DFT results

compound	symmetry	system	method	remark	result	observed
Sb₃AsTe₃	Pm	-	optB88-vdW	-	N(E) within ~0.4 eV of E_F 0.175 states/eV per atom	-
PtSe₄	P2₁/c	atomically thin sheet, number of layers: 2	HSE06+D3(BJ)	doubtful	EA 4.99 eV	-
HfTiSi	Pnma	(010) surface, 9.1 Å film	r²SCAN+SOC	-	N(E) within ~0.2 eV of E_F 0.896 states/eV per atom	-
MgZn2-type CaCd₂	-	-	DFT-r2SCAN	-	unit cell dimension a 5.997 Å; unit-cell parameter c 9.589 Å	a = 5.993, c = 9.654 Å (C14)
HfTi₃Cr₃N₇	I4mm	N-site O (site 6 of 7), x_O = 7.14%	PBEsol+DMFT	not the ground state	largest persistent d-electron local moment in the paramagnet 3.452 μ_B; largest instantaneous d-shell magnetic moment 3.635 μ_B	-
CaPt₃Si	I4mm	-	MVS	-	N(E) within ~0.4 eV of E_F 0.281 states/eV per atom	-
NbGeAs	P4/nmm	(100) surface, 5.3 Å thick film	DFT-r2SCAN	-	surface energy 1.74 J/m²	-
Ta₄CN₃	P6̄m2	-	PET-MAD-S 1.6 (machine-learned potential)	-	K_0 274 GPa	-
BaZn₆Si₂	P4/mmm	Zn-site Ag (12-fold site), 1 of 24 replaced	optPBE-vdW	doubtful: it includes the strain energy of another functional's geometry	energy of substitution -0.36 eV	-
SrMgAg₅	I4̄m2	neutral H interstitial, 28-atom supercell	r²SCAN+SOC	-	N(E) within ~0.4 eV of E_F 0.334 states/eV per atom	-
In5AlAsP3Sb2	Pm	-	DFT-r2SCAN	doubtful: the gap is so narrow that the bands may be crossed or inverted	calculated band-gap energy 0.03 eV	-
VPt3	Pm-3m	(311) surface, 4.7 Å film	DFT-PBEsol	-	N(E) within ~0.2 eV of E_F 0.837 states/eV per atom; electron spin polarization in an energy window around E_F 3.02 %; maximum spin magnetic moment on a single atom 0.147 μ_B	-
Mg3WRh4	I4/mmm	(100) surface, 4.3 Å film	DFT-HSE06	doubtful: it includes the strain energy of another functional's geometry	surface energy 1.73 J/m²	-
HfNbTi₂O₈	Pmm2	neutral Ti vacancy (site 2 of 2), 24-atom supercell	DFT-PBEsol	-	N(E) within ~0.4 eV of E_F 0.001 states/eV per atom	-
Ni₃ZnAl₂	P4/mmm	Al-site Cu, 1 of 8 replaced	DFT-HSE06	-	energy of substitution 1.49 eV	-
Mg3CrPt12	P4/mmm	Ca substituting for Mg (site 1 of 2), 1 in 6	DFT-PBEsol	-	N(E) within ~0.4 eV of E_F 0.821 states/eV per atom; electron spin polarization in an energy window around E_F 17.55 %; total spin magnetic moment of the cell 3.514 μ_B; maximum spin magnetic moment on a single atom 2.220 μ_B	-